wurtzite ZnO with Li on 8.33% of the cation sites and Al on 8.33% of the cation sites, stress-free, one quasi-random Zn40Li4Al4O48 cell, single domain | DFT (LDA) (remark: not checked against measurements) | 33 component of the piezoelectric stress tensor e: 1.27 C m⁻² | 31 component of the piezoelectric stress tensor e: -0.69 C m⁻² | 15 component of the piezoelectric stress tensor e: -0.50 C m⁻² | e31,f: -1.35 C m⁻²
wurtzite GaN containing 50 at.% scandium relative to total cations, (0001) film, +1% epitaxial strain, one Ga24Sc24N48 SQS supercell, single-domain state | DFT-PBEsol (remark: not checked against measurements) | 33 component of the piezoelectric stress tensor e: 3.30 C m⁻² | 31 component of the piezoelectric stress tensor e: -0.62 C m⁻² | 15 component of the piezoelectric stress tensor e: -0.15 C m⁻² | e31,f: -3.99 C m⁻²
wurtzite AlN containing 8.33 at.% gadolinium relative to total cations, (0001) film, 0% epitaxial strain, one Al44Gd4N48 SQS supercell, single-domain state | DFT-PBEsol (remark: not checked against measurements) | 33 component of the piezoelectric stress tensor e: 1.71 C m⁻² | 31 component of the piezoelectric stress tensor e: -0.67 C m⁻² | 15 component of the piezoelectric stress tensor e: -0.37 C m⁻² | e31,f: -1.31 C m⁻²
wurtzite AlN containing 25 at.% indium relative to total cations, 0 GPa, Al36In12N48 quasirandom supercell, single configuration, one polar domain | DFT-PBEsol (remark: not checked against measurements) | 33 component of the piezoelectric stress tensor e: 1.37 C m⁻² | 31 component of the piezoelectric stress tensor e: -0.61 C m⁻² | 15 component of the piezoelectric stress tensor e: -0.39 C m⁻² | e31,f: -1.05 C m⁻²
wurtzite GaN containing 33.3 at.% scandium relative to total cations, (0001) film, -2% epitaxial strain, one Ga32Sc16N48 SQS supercell, single-domain state | r2SCAN+rVV10 (remark: not checked against measurements) | 33 component of the piezoelectric stress tensor e: 1.10 C m⁻² | 31 component of the piezoelectric stress tensor e: -0.63 C m⁻² | 15 component of the piezoelectric stress tensor e: -0.39 C m⁻² | e31,f: -1.14 C m⁻²
polar orthorhombic (Pca2_1) Hf0.5Zr0.5O2, Sc on 6.25% of cation sites, compensating O vacancies on 1.56% of O sites, uncompensated O vacancies on 1.56% of O sites, cell and ions relaxed to zero stress, single Hf15Zr15Sc2O62 SQS cell, single-domain state, 1 along the long axis, 3 along P measured from the fluorite phase | r2SCAN+rVV10 (remark: not checked against measurements) | 33 component of the piezoelectric stress tensor e: -1.51 C m⁻² | 31 component of the piezoelectric stress tensor e: -1.38 C m⁻² | 32 component of the piezoelectric stress tensor e: -1.53 C m⁻² | 15 component of the piezoelectric stress tensor e: -0.21 C m⁻² | 24 component of the piezoelectric stress tensor e: 0.61 C m⁻²
wurtzite AlN containing 8.33 at.% scandium relative to total cations, (0001) film, +3% epitaxial strain, one Al44Sc4N48 SQS supercell, single-domain state | r2SCAN+rVV10 (remark: not checked against measurements) | 33 component of the piezoelectric stress tensor e: 2.49 C m⁻² | 31 component of the piezoelectric stress tensor e: -0.50 C m⁻² | 15 component of the piezoelectric stress tensor e: -0.10 C m⁻² | e31,f: -1.65 C m⁻²
wurtzite AlN co-doped with Ca (8.33% of cation sites) and Ti (8.33% of cation sites), (0001) film, -1% epitaxial strain, one Al40Ca4Ti4N48 SQS supercell, single-domain state | DFT-PBEsol (remark: not checked against measurements) | 33 component of the piezoelectric stress tensor e: 1.55 C m⁻² | 31 component of the piezoelectric stress tensor e: -0.62 C m⁻² | 15 component of the piezoelectric stress tensor e: -0.41 C m⁻² | e31,f: -1.24 C m⁻²
wurtzite GaN containing 6.25 at.% boron relative to total cations, 0 GPa, Ga45B3N48 quasirandom supercell, single configuration, one polar domain | DFT-HSE06 (remark: not checked against measurements) | 33 component of the piezoelectric stress tensor e: 0.69 C m⁻² | 31 component of the piezoelectric stress tensor e: -0.39 C m⁻² | 15 component of the piezoelectric stress tensor e: -0.26 C m⁻² | e31,f: -0.55 C m⁻²
wurtzite Al0.75Sc0.25N containing 16.7 at.% lanthanum relative to total cations, (0001) film, +2% epitaxial strain, one Al28Sc12La8N48 SQS supercell, single-domain state | r2SCAN+rVV10 (remark: not checked against measurements) | 33 component of the piezoelectric stress tensor e: 2.52 C m⁻² | 31 component of the piezoelectric stress tensor e: -0.57 C m⁻² | 15 component of the piezoelectric stress tensor e: -0.42 C m⁻² | e31,f: -2.08 C m⁻²
wurtzite GaN containing 41.7 at.% indium relative to total cations, 0 GPa, Ga28In20N48 quasirandom supercell, single configuration, one polar domain | DFT-PBEsol (remark: not checked against measurements) | 33 component of the piezoelectric stress tensor e: 0.95 C m⁻² | 31 component of the piezoelectric stress tensor e: -0.50 C m⁻² | 15 component of the piezoelectric stress tensor e: -0.35 C m⁻² | e31,f: -0.80 C m⁻²
polar orthorhombic (Pca21) ZrO2 with Ca on 3.12% of the cation sites and compensating vacancies on 1.56% of the O sites, (001) film at +3% biaxial strain, one quasi-random Zr31CaO63 cell, single domain, axis 1 the long one and 3 along the polarization as counted from fluorite | DFT-PBEsol (remark: not checked against measurements) | 33 component of the piezoelectric stress tensor e: -2.37 C m⁻² | 31 component of the piezoelectric stress tensor e: -3.66 C m⁻² | 32 component of the piezoelectric stress tensor e: -2.50 C m⁻² | 15 component of the piezoelectric stress tensor e: -0.72 C m⁻² | 24 component of the piezoelectric stress tensor e: 0.43 C m⁻²
Ge-doped o-ZrO2 (Pca2₁) at 12.5% of the cation sites, with the dopants layered in successive adjacent cation planes perpendicular to a, zero stress, Zr28Ge4O64 supercell, single domain, axis 1 ∥ long axis, axis 3 ∥ P (fluorite reference) | DFT-PBEsol (remark: not checked against measurements) | 33 component of the piezoelectric stress tensor e: -1.46 C m⁻² | 31 component of the piezoelectric stress tensor e: -1.46 C m⁻² | 32 component of the piezoelectric stress tensor e: -1.71 C m⁻² | 15 component of the piezoelectric stress tensor e: -0.22 C m⁻² | 24 component of the piezoelectric stress tensor e: 0.80 C m⁻²
wz-AlN with Zr and compensating vacancies on 6.25% and 2.08% of the cation lattice sites, respectively, (0001) film, +2% epitaxial strain, one Al44Zr3N48 SQS supercell, single-domain state | DFT (LDA) (remark: not checked against measurements) | 33 component of the piezoelectric stress tensor e: 2.71 C m⁻² | 31 component of the piezoelectric stress tensor e: -0.59 C m⁻² | 15 component of the piezoelectric stress tensor e: -0.19 C m⁻² | e31,f: -1.86 C m⁻²
Hf0.75Zr0.25O2 (polar orthorhombic Pca2₁) doped with La on 12.5% of the cation sublattice and charge-balanced by vacancies on 3.12% of O sites, cell and ions relaxed to zero stress, single Hf21Zr7La4O62 SQS cell, single-domain state, 1 along the long axis, 3 along P measured from the fluorite phase | DFT-HSE06 (remark: not checked against measurements; the polar phase is strongly distorted; functionals disagree widely) | 33 component of the piezoelectric stress tensor e: -0.58 C m⁻²
wurtzite AlN co-doped with Mg (8.33% of cation sites) and Ta (4.17% of cation sites), 0 GPa, Al42Mg4Ta2N48 quasirandom supercell, single configuration, one polar domain | DFT-r2SCAN (remark: not checked against measurements) | 33 component of the piezoelectric stress tensor e: 1.65 C m⁻² | 31 component of the piezoelectric stress tensor e: -0.58 C m⁻² | 15 component of the piezoelectric stress tensor e: -0.28 C m⁻² | e31,f: -1.13 C m⁻²
polar orthorhombic (Pca2_1) HfO2, Al on 12.5% of cation sites, Ti on 6.25% of cation sites, compensating O vacancies on 3.12% of O sites, cell and ions relaxed to zero stress, single Hf26Al4Ti2O62 SQS cell, single-domain state, 1 along the long axis, 3 along P measured from the fluorite phase | DFT (LDA) (remark: not checked against measurements) | 33 component of the piezoelectric stress tensor e: -2.84 C m⁻² | 31 component of the piezoelectric stress tensor e: -2.36 C m⁻² | 32 component of the piezoelectric stress tensor e: -2.42 C m⁻² | 15 component of the piezoelectric stress tensor e: -0.18 C m⁻² | 24 component of the piezoelectric stress tensor e: 0.61 C m⁻²
wurtzite AlN co-doped with Mg (25% of cation sites) and Ta (12.5% of cation sites), (0001) film, 0% epitaxial strain, one Al30Mg12Ta6N48 SQS supercell, single-domain state | DFT (LDA) (remark: not checked against measurements) | 33 component of the piezoelectric stress tensor e: 2.31 C m⁻² | 31 component of the piezoelectric stress tensor e: -0.62 C m⁻² | 15 component of the piezoelectric stress tensor e: -0.31 C m⁻² | e31,f: -1.89 C m⁻²
Ce-alloyed polar Pca2₁ HfO2 with Ce on 6.25% of cation sites, film orientation (111), biaxial strain -3%, alloy model: one Hf30Ce2O64 SQS, domain state: single, tensor axes: 1 = long axis, 3 = P direction from the fluorite reference | DFT-PBEsol (remark: not checked against measurements) | 33 component of the piezoelectric stress tensor e: -2.04 C m⁻² | 31 component of the piezoelectric stress tensor e: -1.10 C m⁻² | 32 component of the piezoelectric stress tensor e: -1.60 C m⁻² | 15 component of the piezoelectric stress tensor e: -0.06 C m⁻² | 24 component of the piezoelectric stress tensor e: 0.82 C m⁻²
wurtzite ZnO co-doped with Na (8.33% of cation sites) and Y (8.33% of cation sites), 0 GPa, Zn40Na4Y4O48 quasirandom supercell, single configuration, one polar domain | DFT (LDA) (remark: not checked against measurements) | 33 component of the piezoelectric stress tensor e: 1.58 C m⁻² | 31 component of the piezoelectric stress tensor e: -0.75 C m⁻² | 15 component of the piezoelectric stress tensor e: -0.58 C m⁻² | e31,f: -1.73 C m⁻²
wurtzite GaN containing 8.33 at.% scandium relative to total cations, (0001) film, -3% epitaxial strain, one Ga44Sc4N48 SQS supercell, single-domain state | DFT (LDA) (remark: not checked against measurements) | 33 component of the piezoelectric stress tensor e: 0.53 C m⁻² | 31 component of the piezoelectric stress tensor e: -0.71 C m⁻² | 15 component of the piezoelectric stress tensor e: -0.49 C m⁻² | e31,f: -0.87 C m⁻²
polar orthorhombic (Pca21) ZrO2 with Al on 3.12% of the cation sites, Y on 3.12% of the cation sites and compensating vacancies on 1.56% of the O sites, stress-free, one quasi-random Zr30AlYO63 cell, single domain, axis 1 the long one and 3 along the polarization as counted from fluorite | DFT-PBEsol (remark: not checked against measurements) | 33 component of the piezoelectric stress tensor e: -1.55 C m⁻² | 31 component of the piezoelectric stress tensor e: -1.56 C m⁻² | 32 component of the piezoelectric stress tensor e: -1.69 C m⁻² | 15 component of the piezoelectric stress tensor e: -0.20 C m⁻² | 24 component of the piezoelectric stress tensor e: 0.84 C m⁻²
Hf0.5Zr0.5O2 (polar orthorhombic Pca2₁) doped with Sr on 3.12% of the cation sublattice and charge-balanced by vacancies on 1.56% of O sites, film orientation (001), biaxial strain +2%, alloy model: one Zr16Hf15SrO63 SQS, domain state: single, tensor axes: 1 = long axis, 3 = P direction from the fluorite reference | DFT-r2SCAN (remark: not checked against measurements) | 33 component of the piezoelectric stress tensor e: -2.11 C m⁻² | 31 component of the piezoelectric stress tensor e: -3.52 C m⁻² | 32 component of the piezoelectric stress tensor e: -2.22 C m⁻² | 15 component of the piezoelectric stress tensor e: -0.69 C m⁻² | 24 component of the piezoelectric stress tensor e: 0.34 C m⁻²
Zn-doped wurtzite Al0.75Sc0.25N with 18.8% cation substitution and compensating N vacancies on 6.25% of N sites, 0 GPa, Al27Sc12Zn9N45 quasirandom supercell, single configuration, one polar domain | DFT-HSE06 (remark: not checked against measurements) | 33 component of the piezoelectric stress tensor e: 2.09 C m⁻² | 31 component of the piezoelectric stress tensor e: -0.50 C m⁻² | 15 component of the piezoelectric stress tensor e: -0.20 C m⁻² | e31,f: -1.71 C m⁻²